{"formula": "tungsten diiodide dioxide (WO2I2)", "sg": "C2/c, No. 15", "expt.": "WO2I2 (phase not stated): density = 6.39 g/cm³", "xc": "PBE", "crystallographic density D_x [g/cm³]": 5.77, "formation energy with respect to competing phases [meV atom⁻¹]": -40, "crystal binding energy relative to isolated atoms [eV/atom]": 4.71, "density of states at the Fermi energy [per eV per atom]": 0.15}
{"formula": "Ni5CaSi3", "sg": "Cmcm, No. 63", "case": "temperature: 300", "xc": "PET-MAD, anharmonic (SCPH), static frequency at 300 K, on a structure that the potential relaxed and DFT didn't", "static SCPH frequency of the lowest zone-center optical mode at 300 K using an MLIP [cm^-1]": 52}
{"formula": "WRh4Ir", "sg": "R-3", "xc": "the learned potential PET-MAD, at its own relaxed structure and not DFT's", "MLIP-relaxed volume [Å³/atom]": 14.12, "ML-potential energy of formation for structures optimised with the same potential [eV/atom]": -0.127, "ML-potential decomposition energy (negative if stable, all structures relaxed with the same potential) [meV atom⁻¹]": 79}
{"formula": "Sc2CI", "sg": "P63/mmc, No. 194", "xc": "r2SCAN", "K_0 [GPa]": 82}
{"formula": "strontium hexafluorozirconate (SrZrF6)", "sg": "Cmme, No. 67", "xc": "PBE0", "calculated direct band gap [eV]": 9.60, "crystallographic density D_x [g/cm³]": 4.38, "formation energy with respect to competing phases [meV atom⁻¹]": 7}
{"formula": "magnesium metaphosphate (MgP2O6)", "sg": "I4122, No. 98", "xc": "PBE", "volume [Å³/atom]": 29.0}
{"formula": "zinc gallium telluride (ZnGa2Te4)", "sg": "I-42m, No. 121", "expt.": "ZnGa2Te4 (phase not stated): band gap = 1.35 eV (298 K, defect chalcopyrite structure uncertain)", "xc": "DD-r2SCANH with spin-orbit coupling", "calculated bandgap [eV]": 1.12}
{"formula": "NaLi2As", "sg": "P63/mmc", "xc": "PBE", "magnetic moment per atom [μB/atom]": 0.00}
{"formula": "Sr3Fe2Si3O12", "sg": "Ia-3d", "xc": "r2SCAN", "volume [Å³/atom]": 11.8}
{"formula": "NiCuF5", "sg": "P-1, No. 2", "xc": "r2SCAN+U", "crystallographic density D_x [g/cm³]": 4.74}
{"formula": "titanium(II) selenide (TiSe)", "sg": "Pnma, No. 62", "xc": "PBE", "calculated bandgap [eV]": 0.00}
{"formula": "FeMnLaBaO6", "sg": "F-43m, No. 216", "xc": "r2SCAN", "maximum local moment m_max [μB]": 3.78, "magnetisation μ_0M [T]": 0.78, "magnetic energy difference ΔE = E_other − E_FM (lowest-energy other order) [meV per magnetic atom]": 7}